Calculated properties

With DFT-r2SCAN, we obtain for LiCuVO4 (Imma) a m$_e$*[010] of 3.7 m_e.
With DFT-r2SCAN, we obtain for CaRbH$_2$F (No. 123) an electron effective mass in the ab plane of 0.46 m_e and an electron effective mass along the c axis of 0.69 m_e.
With r²SCAN+rVV10, we obtain for C$_7$H$_4$FO$_5$PZn$_2$ (No. 14) a m$_e$* along a of 4.5 m_e and a m$_e$*[010] of 21 m_e.
With DFT-r2SCAN, we obtain for KGe2N3 (Cmc21) an electron effective mass along the c axis of 0.24 m_e, a m$_e$*[010] of 0.26 m_e and a m$_e$* along a of 0.29 m_e.
With r²SCAN+rVV10, we obtain for ThSr$_3$S$_7$ (No. 44) a m$_e$* along a of 0.21 m_e, an electron effective mass along the c axis of 1.4 m_e and a m$_e$*[010] of 48 m_e.
With DFT-r2SCAN, we obtain for Sr2CuO2F2 (I4/mmm) an electron effective mass in the ab plane of 0.71 m_e.
Calculations on ZnMgLa$_2$S$_5$ (No. 36) with DFT-r2SCAN yield a m$_e$* along a of 0.52 m_e, an electron effective mass along the c axis of 0.65 m_e and a m$_e$*[010] of 1.5 m_e.
Calculations on PbOs2O2Cl6 (Immm) with r²SCAN+rVV10 yield a m$_e$* along a of 0.12 m_e, an electron effective mass along the c axis of 39 m_e and a m$_e$*[010] of 48 m_e.
With r²SCAN+U, we obtain for Ni$_2$ZnO$_4$ (No. 1) a m$_e$* at 27° from the (010) plane normal of 1.2 m_e, an electron effective mass along an axis tilted 8 degrees from [01$\bar{1}$] of 1.7 m_e and an electron effective mass at 8° from the a axis of 2.8 m_e.
With DFT-r2SCAN, we obtain for Mg$_2$OSe (No. 59) a m$_e$*[010] of 0.21 m_e, a m$_e$* along a of 0.26 m_e and an electron effective mass along the c axis of 0.40 m_e.
Calculations on C$_{16}$H$_{14}$ClNO (No. 4) with r²SCAN+rVV10 yield an electron effective mass at 2° from the a axis of 3.6 m_e, a m$_e$*[010] of 13 m_e and an effective electron mass at 2° to the ab-plane normal of 49 m_e.
With DFT-r2SCAN, we obtain for Y4O4S3 (Amm2) a m$_e$* along a of 0.15 m_e, a m$_e$*[010] of 1.8 m_e and an electron effective mass along the c axis of 5.2 m_e.